Simulation summary

AuAg9In2 [Cmmm, orthorhombic], (001) biaxial strain, ε = +2.4% | PET-OMAD-S (machine-learned potential) | strain-induced change in total energy: 5.233 meV atom⁻¹ | direction-averaged in-plane stress σ_ip (positive for tension): 1.688 GPa
alpha-Ti [P63/mmc], +2.4% biaxial strain in the (0001) plane, other dimensions held | GFN1-xTB (tight binding) | strain-induced change in total energy: 26.99 meV atom⁻¹ | direction-averaged in-plane stress σ_ip (positive for tension): 7.673 GPa